First-principles data

ordered Hf0.4Zr0.6N in Immm, orthorhombic / GGA-PBEsol / unit-cell edge length a: 3.200 angstrom / lattice parameter b: 4.529 angstrom / c-axis length: 16.03 angstrom / density: 10.02 g/cm^3 / mean NN distance: 2.243 angstrom / average nearest-neighbor distance around Hf (CN = 6): 2.244 angstrom
β-CsCl (001), d_slab = 3.5 Å / rVV10 / E_vac − E_VBM: 5.71 eV; vs observed: CsCl (Pm-3m): ionisation energy 7.71 eV (photoelectric threshold)